Computed values

Within HSE06 on r²SCAN+rVV10 geometries, non-polar orthorhombic (Pbcn) HfO2 with Sn on 3.12% of the cation sites and uncompensated vacancies on 1.56% of the O sites (stress-free, one quasi-random Hf31SnO63 cell) (remark: not checked against measurements) is found to have a ΔE_HOMO relative to the polar Pca2_1 phase, aligned at the anions of -0.29 eV and an E_CBM − E_CBM(polar Pca21 phase), aligned at the anions of 0.15 eV.
fluorine substituting for oxygen in amorphous indium gallium zinc oxide (In:Ga:Zn = 2:1:3) (on a threefold-coordinated O site with Zn (1.85, 2.10 Å) and In (2.15 Å) neighbors in the pristine host) was studied in DFT (r2SCAN) (remark: a learned potential made the glass; not checked against measurements; one site in one model), where its energy of reaction of ½F₂ with the oxygen vacancy of charge 0 to give a filled site of charge +1 (Fermi level at the bottom of the conduction band, negative if energetically favourable) equals -4.82 eV and its energy of reaction of ½F₂ with the oxygen vacancy of charge +2 to give a filled site of charge +1 (Fermi level at the bottom of the conduction band, negative if energetically favourable) equals -4.34 eV.
Within transition-state theory on optB88-vdW//r²SCAN+rVV10, the reaction O-H* + AlH3(NMe3) → O-AlH2(NMe3)* + H2 (AlH3(NMe3) = trihydrido(trimethylamine)aluminium) on SiOCH, modeled as methylated amorphous SiO₂ with 2.8 Si-CH₃ and 1.4 OH per nm² (1.45 nm² surface unit cell, gas-phase pressure of 10 Pa) (remark: not checked against measurements; one patch of a glass that a learned potential made; the slab may have a lower form) is found to have a 250 °C desorption rate constant of the gaseous product, as log10(k/s⁻¹) of 13.0.
the reactant complex of the gas-phase oxidative addition Ru(dmbd)(CO)2 + SiH2Cl2 → Ru(SiH2Cl)(dmbd)Cl(CO)2 (singlet; dmbd: 2,3-dimethylbutadiene) was studied in ωB97X-D3(BJ), where its relative entropy at 298 K and 1 bar (vs. separated reactants) equals -194.9 J/(mol K), its bond length d_Ru–H of the additional bond between the two reacting species equals 1.63 Å, its Ru-H MBO (additional reactant–reactant bond) equals 0.57 and its Hirshfeld fragment charge (first reactant) equals 0.23 e.
Ir(CH2CHCH2)(CO)2 adsorbed on Ir(111) was studied in r²SCAN+rVV10//rev-vdW-DF2 (remark: the same calculation in rev-vdW-DF2 missed its lab check), where its formation energy relative to Ir(s), CH₄(g), H₂O(g) and H₂(g) equals 4.87 eV.
gaseous CH3N(CH3)CHCH2 (10 Pa diluted in 100 Pa N₂) was studied in unimolecular rate theory on r²SCAN-D4//PBE0-D3(BJ) (remark: the same calculation in ωB97M-V missed its lab check on main-group rates; faster routes may be missing), where its log10 of the upper-bound overall first-order rate of one-step unimolecular decomposition in s⁻¹ at 100 °C equals -16.5, its log10 of the upper-bound overall first-order rate of one-step unimolecular decomposition in s⁻¹ at 200 °C equals -9.1, its log10 of the upper-bound overall first-order rate of one-step unimolecular decomposition in s⁻¹ at 300 °C equals -4.2, its log10 of the upper-bound overall first-order rate of one-step unimolecular decomposition in s⁻¹ at 400 °C equals -0.9 and its minimum possible temperature for the overall single-step unimolecular decomposition rate to reach 0.01 s⁻¹ equals 365 °C.
The reaction benzaldehyde → C7H6O* (in which its C bonds to the surface's N) on bare TiN(100) (1.16 nm² cell) was studied in r²SCAN+rVV10, where its dTS(C–N) of the bond formed in the reaction equals 1.92 Å and its TS imaginary frequency (lower bound) equals 421 cm-1.
RuO₄(ads) on CO-precovered Ru(0001) with a CO areal density of 5.9 × 10^14 cm⁻² (cell cross-section 1.02 nm^2) was studied in r²SCAN+rVV10//rev-vdW-DF2 (remark: the same calculation in rev-vdW-DF2 missed its lab check on clean surfaces; a pose with a barely broken bond is lower; an adsorbed state may be short-lived; it may split as it lands), where its adsorption energy (negative values indicate binding) equals -3.28 eV.
Within r²SCAN on HSE06 geometries, Ti on Hf's site in HfZrO4 (space group Pc) (polar orthorhombic phase, Hf and Zr in alternate (001) planes, charge -1, spin 1/2, about C1 symmetry, nucleus: Zr with 7 O at 2.05 to 2.25 Å, 3.42 Å from the atom with the most spin) is found to have a spin-up minus spin-down electron count in the atom's Voronoi cell of 0.004 electrons.
Within PBEsol on rescaled r²SCAN geometries, the P–vacancy complex in cubic Rh (space group Fm3̄m, #225) (equilibrium vacancies, 1 bar P2, compound formation excluded) (remark: not checked against measurements; it has a very soft mode at the vacancy, so its vibrations are rough; beyond the dilute limit, so only a formal value) is found to have a log₁₀ ceq (dissolved P atoms per host atom, T = 100 °C) of 18.0, a log₁₀ ceq (dissolved P atoms per host atom, T = 400 °C) of 9.0 and a log₁₀ ceq (dissolved P atoms per host atom, T = 800 °C) of 4.8.
Within PBE0-D3(BJ)/SMD//B3LYP-D4, the aqueous cleavage of the Si-O bond of Si(OH)2F-OSi(OH)3 (a cluster model of SiO2) by H3PO4 with H3O⁺ (3 further explicit waters, etchant at 1 mol/L, its parts already together, associative path) (remark: this method missed its lab check) is found to have a Gibbs free energy change from the separated reactants to the product complex at 25 °C of 19.0 kJ mol⁻¹.
Within optB88-vdW//r²SCAN+rVV10, the reaction [C2H3O2]* + Hf(NO3)4 → NO3* + [C2H3O2]Hf(NO3)3* at a full inhibitor layer of acetic acid (bound by AcOH → C2H3O2* + ½ H2; 7.4 per nm²) on bare W(110) (1.48 nm² cell) (remark: not checked against measurements; from a constrained structure, not a true saddle; the adsorbed precursor is ionized, so this holds only at about one per cell) is found to have a reaction barrier from the adsorbed state of 4.55 eV.